V_O+2H near the interface of a-SiO2 on a-InGaZnO4 (model 2), d_int = 0.5 Å (in a-InGaZnO4, from interface #1) by HSE06 (remark: one site in one model) → integrated spin density in charge state +2 0.00 Bohr magnetons